Within PET-MAD-S 1.6 (machine-learned potential), KHgTlTe [F-43m] (remark: without LO-TO splitting) is found to have a highest optical phonon frequency at Γ of 110 cm-1.

Within DFT (LDA), the (1 0 0) face of ZrIn3 [No. 139] (slab thickness = 10.6 Å) is found to have a vacuum work function of 4.42 eV.

A neutral tungsten-on-molybdenum antisite in TaNb2W4Mo [No. 47] (cell size N_atoms = 32) was studied in MVS, where its density of states within about 0.4 eV of the Fermi energy equals 0.532 states/eV per atom.

Ca2ScPt4Si3 [No. 21] was studied in HISS, where its density of states within about 0.4 eV of the Fermi energy equals 0.400 states/eV per atom.

Within DFT (LDA), the (3 1 1) face of NiGe2 [No. 225] (slab thickness = 8.5 Å) is found to have a vacuum work function of 4.95 eV.

Magnesium-site gold (site 2 of 3) in Mg3MoO6 [No. 146] (8.33% Au-doped) was studied in DFT-PBEsol, where its theoretical gap between the highest occupied and lowest unoccupied levels equals 0.000 eV.

Pt3Pd3S11Cl [No. 1] (two widely spaced dopants) was studied in DFT (r2SCAN), where its theoretical widest gap in the density of states around EF equals 0.546 eV and its theoretical gap between the highest occupied and lowest unoccupied levels equals 0.000 eV.

Within hybrid DFT (HSE06), Cs4AsP5 [No. 8] is found to have an avg. distance from As to its 2 NNs of 2.273 Å and an avg. distance from P to its 2 NNs of 2.166 Å.

The (010) surface of TiTaMo2 [Cmcm] (8.9 Å film) was studied in DFT-PBEsol, where its density of states within about 0.2 eV of the Fermi energy equals 1.058 states/eV per atom.

The (1 0 0) face of Fe4RhPd4 [No. 139] (slab thickness = 7.9 Å) was studied in BLYP, where its vacuum work function equals 4.12 eV.

Gallium-site germanium (site 2 of 2) in Ga4Al3Sb7 [No. 146] (site fraction 1/8) was studied in SOGGA, where its energy of substitution equals 1.04 eV.

A neutral Sb vacancy (site 3 of 3) in In2GaAl3Sb6 [P-4m2] (24-atom cell) was studied in hybrid DFT (HSE06), where its theoretical gap between the highest occupied and lowest unoccupied levels equals 0.000 eV.

Ba2Pd4CuSn3 [No. 115] was studied in r²SCAN+SOC, where its density of states within about 0.4 eV of the Fermi energy equals 0.548 states/eV per atom.

ScBi2InO6 [No. 146] was studied in BLYP, where its theoretical widest gap in the density of states around EF equals 3.107 eV and its theoretical gap between the highest occupied and lowest unoccupied levels equals 3.107 eV.

A neutral Hg vacancy in HgGeTe [P3m1] (27-atom cell) was studied in r²SCAN-L, where its density of states within about 0.4 eV of the Fermi energy equals 0.110 states/eV per atom.

Within DFT (r2SCAN), the (1 0 0) face of CaMnIrGe2 [No. 119] (slab thickness = 6.0 Å) is found to have a vacuum work function of 3.84 eV.

CrWB8 [Pmmm] was studied in DFT (LDA) (remark: doubtful: it includes the strain energy of another functional's geometry), where its E_mix (ref. CrB4 and WB4, both Pnnm) equals 22.84 meV atom⁻¹.

The (11-20) surface of Sc4InC2S [P-6m2] (5.0 Å film) was studied in DFT-PBEsol, where its surface energy σ equals 1.73 J/m2.

Ga substituting for Au (next to 5 Au, 1 Cu and 5 In) in Au6CuIn3 [R-3] (1 in 24) was studied in DFT (r2SCAN) (remark: doubtful), where its energy of substitution equals 0.22 eV.

Within SG4, Nb2RhCo2 [No. 127] is found to have a density of states within about 0.4 eV of the Fermi energy of 0.892 states/eV per atom.

SnGeBi4Te8 [No. 10] was studied in hybrid DFT (HSE06), where its electron effective mass equals 0.14 m₀.

MgCdZn2Te4 [No. 8] was studied in GW (G0W0 from r²SCAN), where its theoretical E_gap equals 2.06 eV.

Zr5TiGa2C2 [No. 38] was studied in r²SCAN+D3(BJ)-ATM, where its mean atomic volume equals 17.1 Å^3/atom.

Within HSE03, NiCuAl4 [P-3m1] is found to have a density of states within about 0.2 eV of the Fermi energy of 0.272 states/eV per atom.

Within DFT-PBEsol, the (10-10) surface of Ca2MgAg3 [P-3m1] (13.0 Å film) is found to have a theoretical E_gap of 0.00 eV.

Within DFT (LDA), VMoNbS6 [Cm] (remark: doubtful: it includes the strain energy of another functional's geometry) is found to have an enthalpy of formation of -1.13 eV/atom.

SrCa2Zn3 [No. 123] was studied in DFT-PBEsol, where its mean atomic volume equals 25.0 Å^3/atom.

Vanadium-site phosphorus in zircon-type BiVO4 (12.5% P-doped) was studied in hybrid DFT (HSE06), where its theoretical widest gap in the density of states around EF equals 4.103 eV and its theoretical gap between the highest occupied and lowest unoccupied levels equals 4.103 eV.

Manganese-site iron in thortveitite-type Mn2P2O7 (site fraction 1/8) was studied in DFT-PBEsol (remark: not the ground state), where its total spin moment ms of the cell equals 39 Bohr magnetons and its maximum atom-resolved spin moment equals 4.307 Bohr magnetons.

Within LAK, the (1 0 0) face of Cs2BaI4 [No. 12] (slab thickness = 13.4 Å) (remark: doubtful: it includes the strain energy of another functional's geometry) is found to have a surface energy σ of 0.12 J/m2.

Within MACE-MPA-0 (machine-learned potential), a neutral iron vacancy defect (6-fold site) in HfW2Fe9 [No. 166] (supercell size: 36 atoms, reference: pure elements) is found to have a defect formation enthalpy ΔHf of 1.69 eV.

Within DFT (r2SCAN), silicon-site gold in hexagonal MoSi2 (site fraction 1/18) is found to have an a-axis lattice constant of 4.651 Å, a unit-cell parameter c of 6.534 Å, an average bond length at the dopant site (10 nearest neighbors) of 2.669 Å and a relative change in volume per atom of 2.212 %.